Calculations on the platinum interstitial (Pt<sub>i</sub>) in α-Al<sub>2</sub>O<sub>3</sub> (charge -1, spin 1/2, about C1 symmetry, nucleus: Pt with 3 O at 2.15 to 2.24 Å and 4 Al at 2.29 to 2.31 Å, part of the defect and with the most spin) with r2SCAN on HSE06 geometries (remark: transition-metal guests' couplings missed their lab check; this charge is never the stable one; in a test radical the isotropic part was over 25% off the all-electron value) yield an isotropic ¹⁹⁵Pt hyperfine coupling a of 18856 MHz and an axial ¹⁹⁵Pt hyperfine coupling b (A∥ = a + 2b) of 88.9 MHz.
With DD-PBE0 on HSE06 geometries, we obtain for hafnium-site tungsten paired with the hydrogen interstitial (W<sub>Hf</sub>–H<sub>i</sub>) in m-HfO<sub>2</sub> (charge -1, spin 1, about C1 symmetry, nucleus: O with 3 Hf at 2.07 to 2.16 Å and 1 W at 2.67 Å, 2.67 Å from the atom with the most spin) an isotropic ¹⁷O hyperfine coupling a of -20.3 MHz, an axial ¹⁷O hyperfine coupling b (A∥ = a + 2b) of -3.12 MHz, a quadrupole coupling eQVzz/h of ¹⁷O of 0.56 MHz and a net spin on the atom (in its Voronoi cell) of 0.061 electrons.